DFT results

Formula  System  Theory  Remark  ¹⁷O C_Q [MHz]
amorphous InGaZnO4 (cooled at 270 K/ps)  O atom (bonded to 1 In, 1 Ga and 1 Zn at 1.84 to 2.09 Å), defect-free, quenched sample 5  r2SCAN with semicore states  such values missed their lab check; a learned potential made the glass  3.95